Simulation summary

| Formula | Space group | Case | Method | Remark | Gallium-69 contact hyperfine constant [MHz] | Axial hyperfine coupling constant b of ⁶⁹Ga (with A∥ = a + 2b) [MHz] |
|---|---|---|---|---|---|---|
| beta-Ga₂O₃ | No. 12 | Ca_Ga–V_O, charge +3, spin 1, on the Ga site with 4 O at a mean 1.84 Å and the O site with 3 Ga at a mean 1.91 Å, about C1 symmetry, nucleus: Ga with 4 O at 1.83 to 1.85 Å, 3.32 Å from the atom with the most spin | HSE06 | the isotropic part lacks core polarization | -15.0 | 0.38 |
| wurtzite GaN | No. 186 | Mn_Ga–V_N, charge +2, spin 3/2, about Cs symmetry, nucleus: Ga with 4 N at 1.94 to 1.98 Å, 3.27 Å from the atom with the most spin | PBEsol on HSE06 geometries | may be spin-contaminated; the isotropic part lacks core polarization | 27.6 | 1.77 |